When B2 RuAl is calculated with r2SCAN (remark: doubtful: it includes the strain energy of another functional's geometry), the formation enthalpy is -0.7 eV/atom. As measured, RuAl (Pm-3m) has a formation enthalpy of -120 kJ/mol, or -0.64 eV/atom.
When TaPb2SiGe4 (space group P-42m) is calculated with PET-OMat-S (machine-learned potential), the formation enthalpy is 0.4 eV/atom.
When HfTi3O8 (space group C222) is calculated with PBE, the formation enthalpy is -3.2 eV/atom.
We ran SevenNet-0 (machine-learned potential) on Ta3SbO8F4 (space group Fmmm) and found that its formation enthalpy is -2.5 eV/atom.
When 3R-MoSe2 is calculated with PBE+D3(BJ), the formation enthalpy is -0.7 eV/atom. In experiments on MoSe2 (P63/mmc), the formation enthalpy is -234.4 kJ/mol (298 K, fluorine combustion calorimetry).
When LaCu4Ni (space group Cmmm) is calculated with optB86b-vdW, the formation enthalpy is -0.2 eV/atom. Experiment gives LaCu4Ni (P6/mmm) a formation enthalpy of -93.3 kJ/mol, or -0.161 eV/atom (298 K).
When a 2D sheet of GeScSbSe4 (space group R3m) (1L nanosheet) is calculated with PET-OMat-S (machine-learned potential) (remark: doubtful: it includes the strain energy of another functional's geometry), the formation enthalpy is -0.4 eV/atom.
When CsRbSnCl6 (space group F-43m) is calculated with PBE, the formation enthalpy is -1.5 eV/atom.
We ran PBE on Cd2HgS2Se (space group P3m1) and found that its formation enthalpy is -0.5 eV/atom.
When ScInAl2O6 (space group R3) is calculated with PBEsol, the formation enthalpy is -2.8 eV/atom.
We ran SevenNet-l3i5 (machine-learned potential) on PtPd3Ni2Si3 (space group Amm2) and found that its formation enthalpy is -0.7 eV/atom.
We ran MACE-MPA-0 (machine-learned potential) on Al3GaO6 (space group Cm) and found that its formation enthalpy is -2.9 eV/atom.
When V2CrFe (space group P4/mmm) is calculated with PBEsol, the formation enthalpy is -0.2 eV/atom.
When Rb2SnI6 (space group Fm-3m) is calculated with TPSS (remark: doubtful: it includes the strain energy of another functional's geometry), the formation enthalpy is -1.0 eV/atom.
When a sheet of Ga6Te2SeS3 is calculated with MACE-MPA-0 (machine-learned potential), the formation enthalpy is -0.5 eV/atom.
We ran PBE+D3(BJ) on TaMoSe4 (space group C2/m) and found that its formation enthalpy is -0.7 eV/atom.
We ran SevenNet-l3i5 (machine-learned potential) on GaAlNP (space group P3m1) and found that its formation enthalpy is -0.6 eV/atom.
We ran PBEsol on LaY3N4 (space group Pm-3m) and found that its formation enthalpy is -1.7 eV/atom.
When Ni3Cl5Br (space group Cm) is calculated with vdW-DF2, the formation enthalpy is -0.9 eV/atom.
When ScSbGe2Se5 (space group P3m1) is calculated with LDA, the formation enthalpy is -0.6 eV/atom.
We ran r2SCAN on a 2D sheet of Ga2AsI (space group Cm) (1L nanosheet) (remark: doubtful: it includes the strain energy of another functional's geometry) and found that its formation enthalpy is -0.2 eV/atom.
We ran PBEsol+D3 on a 2D sheet of BiSbSe2Te (space group R-3m) (1L nanosheet) (remark: doubtful: it includes the strain energy of another functional's geometry) and found that its formation enthalpy is -0.2 eV/atom.
We ran PBEsol on CuAl5O8 (space group Pmna) and found that its formation enthalpy is -2.7 eV/atom.
When AgAuIn2O4 (space group P-6m2) is calculated with PBEsol, the formation enthalpy is -1.0 eV/atom.
We ran PBE on Cs2InAlBr2Cl4 (space group I4/mmm) and found that its formation enthalpy is -1.6 eV/atom.
We ran revPBE on ScGaTa2O8 (space group Cm) and found that its formation enthalpy is -2.7 eV/atom.
When a sheet of Sn2GeTe3Se3 is calculated with PBE, the formation enthalpy is -0.1 eV/atom.
When ZnSiSb2 (space group R3m) is calculated with r2SCAN+SOC (remark: doubtful: it includes the strain energy of another functional's geometry), the formation enthalpy is 0.1 eV/atom.
We ran PBE on In3AlSb2P2 (space group Pmm2) and found that its formation enthalpy is -0.2 eV/atom.
We ran PBEsol on Ta5NbS4O4 (space group Pm) and found that its formation enthalpy is -1.5 eV/atom.
We ran PBE on WMo2Re2S10 (space group Cm) (remark: doubtful: it includes the strain energy of another functional's geometry) and found that its formation enthalpy is -0.7 eV/atom.
When Pt4NiSi5 (space group P3m1) is calculated with LAK, the formation enthalpy is -0.4 eV/atom.